Computed values

Calculations on a Zn atom (bonded to 4 O; 3.67 Å from the defect) at an O vacancy holding one H (charge +1; as H on metal; the missing O was bonded to 2 In and 2 Zn; nearest metals Zn at 1.9 Å, In at 2.0 Å, In at 2.4 Å, Zn at 2.5 Å and Zn at 3.8 Å) in amorphous InGaZnO$_{4}$ with LAK on r2SCAN geometries (remark: such values missed their lab check; a learned potential made the glass) yield a ⁶⁷Zn quadrupole coupling C_Q (eQV_zz/h) of 31.0 MHz.
With LAK on r2SCAN geometries, we obtain for a Zn atom (bonded to 4 O; 3.47 Å from the defect) at an O vacancy (charge 0; the missing O was bonded to 1 In, 1 Ga and 2 Zn; nearest metals Ga at 1.6 Å, Zn at 1.7 Å, In at 2.4 Å, Zn at 2.6 Å and Zn at 3.3 Å) in a-InGaZnO (In:Ga:Zn = 1:1:4) (remark: such values missed their lab check; a learned potential made the glass) a ⁶⁷Zn quadrupole coupling C_Q (eQV_zz/h) of 20.9 MHz.
With DFT-r2SCAN, we obtain for a Zn atom (bonded to 4 O; 3.72 Å from the defect) at interstitial H (charge -1; as a hydroxyl; nearest metals Ga at 2.3 Å, Ga at 2.4 Å, Zn at 2.6 Å, Zn at 2.6 Å and Zn at 2.6 Å) in a-InGaZnO (In:Ga:Zn = 2:1:1) (remark: such values missed their lab check; a learned potential made the glass; it may ionize in a larger cell; metals trap two of the electrons, and in HSE06 such forms are almost never as stable as charge +1) a ⁶⁷Zn quadrupole coupling C_Q (eQV_zz/h) of -9.9 MHz and an asymmetry parameter of the nuclear quadrupole interaction of 0.41.
With HSE06 on r2SCAN geometries, we obtain for a Zn atom (bonded to 4 O at 1.84 to 2.00 Å) in a-InGaZnO (In:Ga:Zn = 2:3:1) (undefected host, quenched structure no. 2) (remark: such values missed their lab check; a learned potential made the glass) a ⁶⁷Zn quadrupole coupling C_Q (eQV_zz/h) of -25.0 MHz.